Calculated properties

Task: estimate the PBEsol result for indium at the lead position in a sheet of PbSb₂Te₄ (substituted fraction x = 1/4) (remark: doubtful).
Answer: net magnetic moment of the simulation cell (spin only) 0.373 Bohr magnetons and maximum spin magnetic moment on a single atom 0.040 Bohr magnetons

Q: What does HSE06@PBE give for the (100) surface of HfZrO4 in P21 (10.1 Å film)?
A: The calculated bandgap is 5.2 eV.

Q: What does PET-OMat-S (machine-learned potential) give for the (0001) surface plane of VGaSb in P3₁12, no. 151 (11.6-Å-thick slab)?
A: The E_surf is 0.8 J m-2.

Task: estimate the PBE result for a neutral zinc vacancy defect (site 3 of 3) in HgZnS₂ in P3m1, no. 156 (36 atoms per supercell) (remark: doubtful).
Answer: net magnetic moment of the simulation cell (spin only) 0.220 Bohr magnetons and maximum spin magnetic moment on a single atom 0.034 Bohr magnetons

Task: estimate the PBE+D3(BJ) result for a neutral selenium vacancy defect in Sn₂S₂SeTe in P3m1, no. 156 (24-atom simulation cell, with respect to the elemental phases).
Answer: defect formation energy 1.4 eV

Q: What does PBEsol give for a (110) slab of MgIn (~9 Å thick ({100} of the parent cubic lattice), outermost In replaced by Al)?
A: The average nearest-neighbor distance is 3.034 Å, the vertical height h between the lowest and highest atoms is 6.865 Å and the distance from a substituent to the closest unsubstituted atom of the slab is 3.008 Å.

Q: What does HSE06@PBE give for a (110) slab of gallium(III) antimonide (thickness ≈ 11 Å, P substituted for the outermost Sb)?
A: The calculated bandgap is 0.6 eV.

Q: What does PBE0@PBE give for a neutral S vacancy (site 4 of 5) in Zn6S5Se in P1 (24-atom cell)?
A: The calculated largest energy gap near the Fermi level is 2.926 eV and the calculated highest occupied to lowest unoccupied eigenvalue gap is 2.926 eV.

Task: estimate the PBEsol result for a neutral Li interstitial in 1T-LiTiS2 in P-3m1 (36-atom cell).
Answer: maximum host-atom displacement 0.310 Å

Task: estimate the r2SCAN result for a sheet of NbS2.
Answer: lattice parameter along the a axis 3.352 Å and vertical height h between the lowest and highest atoms 3.099 Å

Q: What does PBEsol give for magnesium at the manganese position (site 1 of 2) in C14 TaMn₂ (substituted fraction x = 1/24)?
A: The lattice parameter along the a axis is 4.760 Å, the c-axis length is 7.858 Å, the average nearest-neighbor distance at the 6-coordinate dopant site is 2.497 Å and the atomic volume change ΔΩ/Ω0 is 1.414 %.

Task: estimate the PBEsol result for the (0001) surface plane of α-quartz silicon(IV) oxide in P3₁21, no. 152 (7.3-Å-thick slab).
Answer: calculated bandgap 3.6 eV
Measurements on bulk SiO2 (quartz, P3121) find a band gap of 9.0 eV (approximate).

Q: What does PBE give for the (010) surface plane of SnGe₂C₃ in Imm2, no. 44 (15.0 Å film with H-terminated surfaces)?
A: The calculated minimum vertical band gap is 1.712 eV.

Task: estimate the PBE+D4 result for CdZn₂S₂Se in Imm2, no. 44.
Answer: calculated minimum vertical band gap 1.150 eV

Q: What does PET-OMat-S (machine-learned potential) give for the (110) surface of WGeSi in P4/mmm (6.9 Å film)?
A: The E_surf is 1.7 J m-2.

Q: What does optB88-vdW give for Mg₆AgIn in P4/mmm, no. 123?
A: The DOS near EF (about ±0.4 eV) is 0.407 states/eV per atom.